Calculated properties

We ran scalar-relativistic LDA on an isolated neutral Sc–Ba atom pair (lowest-energy electronic solution found, head-on encounter, energy as ECM) (remark: not checked against measurements) and found that its minimum interatomic separation R_min in a collision at 1 eV is 2.128 Å, its minimum interatomic separation R_min in a collision at 3 eV is 1.972 Å, its minimum interatomic separation R_min in a collision at 10 eV is 1.726 Å, its minimum interatomic separation R_min in a collision at 30 eV is 1.458 Å, its minimum interatomic separation R_min in a collision at 100 eV is 1.141 Å and its minimum interatomic separation R_min in a collision at 300 eV is 0.869 Å.
When substitutional Ag solute on the Au site at a coherent (111) twin boundary in gold (space group Fm-3m) is calculated with PBEsol on rescaled r2SCAN geometries (VASP) (remark: not checked against measurements), the segregation energy at the site closest to the fault plane (negative = bound) is 0.002 eV and the E_seg at the most stable site near the fault, negative for binding is 0.000 eV.
When a Zn atom (bonded to 4 O at 1.93 to 2.01 Å) in amorphous InGaZnO4 of low density (5.24 g/cm³) (defect-free, quenched sample 5) is calculated with r2SCAN with semicore states (remark: such values missed their lab check; a learned potential made the glass; the sign means little, as η is near 1), the C_Q(⁶⁷Zn) is 11.1 MHz.
When gaseous AuCl(NH3)⁺ (doublet, cation of: amminechlorogold) is calculated with ωB97X-D3(BJ), the Hirshfeld charge q(Au) is 0.42 e, the Hirshfeld charge q(Cl) is 0.18 e, the sum of Hirshfeld atomic charges over the NH3 ligand is 0.40 e, the Hirshfeld spin population ρ_spin(Au) is 0.26, the Hirshfeld spin population ρ_spin(Cl) is 0.73 and the NH3 Hirshfeld spin population is 0.01.